{"compound": "InRhSr2Ba", "space_group": "P4/mmm", "method": "DFT-r2SCAN", "real part ε_1 of the complex permittivity for 633 nm light": -1.1, "dielectric loss factor ε″ at 633 nm wavelength": 10}
{"compound": "Al3Pt4PdLa2", "space_group": "P-4m2", "method": "DFT-r2SCAN", "real part ε_1 of the complex permittivity for 633 nm light": -6.2, "dielectric loss factor ε″ at 633 nm wavelength": 16}
{"compound": "In2AuAg6", "space_group": "C2/m", "method": "DFT-r2SCAN", "real part ε_1 of the complex permittivity for 633 nm light": -17, "dielectric loss factor ε″ at 633 nm wavelength": 11}
{"compound": "Ba4SiTeI2", "space_group": "P2/m", "method": "r2SCAN+rVV10", "real part ε_1 of the complex permittivity for 633 nm light": 6.0, "dielectric loss factor ε″ at 633 nm wavelength": 3.0}
{"compound": "Cu2AgTeSe4", "space_group": "I-42m", "method": "r2SCAN+rVV10", "real part ε_1 of the complex permittivity for 633 nm light": 3.2, "dielectric loss factor ε″ at 633 nm wavelength": 16}
{"compound": "Sn3AgRh4Sr2", "space_group": "P-4m2", "method": "DFT-r2SCAN", "real part ε_1 of the complex permittivity for 633 nm light": -3.2, "dielectric loss factor ε″ at 633 nm wavelength": 15}
{"compound": "In7Sr2", "space_group": "P-3m1", "method": "DFT-r2SCAN", "real part ε_1 of the complex permittivity for 633 nm light": -14, "dielectric loss factor ε″ at 633 nm wavelength": 20}
{"compound": "BiY6Sb3Te2", "space_group": "C2/m", "method": "r2SCAN+rVV10", "real part ε_1 of the complex permittivity for 633 nm light": 9.1, "dielectric loss factor ε″ at 633 nm wavelength": 6.4}